[HSE06] monoclinic Ba₂BiSbO₆, (010) facet, thickness t = 9.0 Å: γ_surf = 0.91 J/m²
[rVV10] TaW₃S₅Se₃ (P3m1, trigonal), Mo_W (site 1 of 3), 1 out of 9: substitution energy E_sub = -0.25 eV
[r2SCAN+rVV10] CoNi2Cu (R-3m), (11-20) surface, 6.2 Å film: γ_surf = 2.66 J/m²
[HSE06] BaSnNb₂O₈ (C2/m, monoclinic): formation energy per atom = -2.55 eV/atom
[HSE06] ScTiIr (Pnma, orthorhombic), (100) facet, thickness t = 9.7 Å: WF = 2.92 eV
[r²SCAN] Sr5SSe4 (I4/mmm): mh* (harmonic average over directions) = 0.495 m0
[HSE06] Sc₈Se (P6̄2m, hexagonal), neutral Scᵢ, simulation box of 27 atoms: density of states N(E) averaged over approximately EF ± 0.4 eV = 0.789 states/eV per atom
[EAM (force field)] CoNi₅ (P4/mmm, tetragonal), (101) facet, thickness t = 4.8 Å: γ_surf = 2.08 J/m²
[GGA-PBEsol] BaTa2O6 (P-31m): mh* (harmonic average over directions) = 1.057 m0, arithmetic mean of the Voigt and Reuss shear moduli = 38.18 GPa, Hill Young's modulus EH = 101.1 GPa, elastic stiffness constant C11 = 220.2 GPa, elastic stiffness constant C12 = 118.5 GPa, elastic stiffness constant C13 = 52.19 GPa
[WC] Sr₃SSe₂ (P3̄m1, trigonal), (112̄0) facet, thickness t = 10.8 Å (remark: doubtful: it includes the strain energy of another functional's geometry): γ_surf = 0.81 J/m²
[r2SCAN+D3(BJ)-ATM] Sc₃Zn₄Al₂ (C2/m, monoclinic), (001) facet, thickness t = 14.5 Å: density of states N(E) averaged over approximately EF ± 0.2 eV = 0.503 states/eV per atom
[GGA-PBEsol] HfNb3Mo2N6 (P3m1): formation energy per atom = -1.04 eV/atom
[HSE12] Sr₂AgZn (P4/mmm, tetragonal), (110) facet, thickness t = 10.9 Å: computed E_gap = 0.00 eV
[HSEsol] LuO₂ (C2/m, monoclinic), P_O (next to 1 O), 1 out of 16: computed largest gap near EF = 2.040 eV, computed E_LUMO − E_HOMO = 1.263 eV, total spin moment ms of the cell = 1 μ_B, largest on-site spin moment = 0.154 μ_B
[PET-OMAD-S (machine-learned potential)] BaMgBiH (P3m1), (11-20) surface, 4.8 Å film: γ_surf = 0.58 J/m²
[HSE06] ZrPdSi (P6̄2m, hexagonal), (101̄0) facet, thickness t = 5.7 Å: WF = 3.26 eV
[r²SCAN] LaAuAgGe₂ (I4̄m2, tetragonal), (100) facet, thickness t = 8.7 Å: average nearest-neighbor distance = 2.667 Å, distance between the top and bottom atomic planes of the slab = 7.056 Å, shortest interatomic distance = 2.444 Å
[PBEsol+D3] Ba₃Ca₃As₂P₄ (P6̄2m, hexagonal) (remark: doubtful: it includes the strain energy of another functional's geometry): formation energy per atom = -1.15 eV/atom
[r²SCAN] ScMn₂Al₅ (I4/mmm, tetragonal), (100) facet, thickness t = 3.9 Å: γ_surf = 1.57 J/m²
[GGA-PBEsol] Ca2Al2O5 (Ima2), Rh substituting for Ca, 1 in 8: total spin moment ms of the cell = 1 μ_B, largest on-site spin moment = 0.600 μ_B
[r²SCAN] Ba₂HfZrSn₄O₁₄ (C2, monoclinic): formation energy per atom = -2.51 eV/atom
[HSE06] Hf₃C₂N (P3̄m1, trigonal), (101̄0) facet, thickness t = 5.6 Å: density of states N(E) averaged over approximately EF ± 0.2 eV = 0.427 states/eV per atom
[MS-PBEl] In₃Ga₃As₄Sb₂ (Pm, monoclinic), neutral Ga_Sb (next to 1 Ga and 3 In), 24-atom cell, chemical potentials of the pure elements (remark: doubtful: it includes the strain energy of another functional's geometry): formation energy = 0.81 eV
[LDA] Ba₂P (Fd3̄m, cubic): computed E_gap = 0.00 eV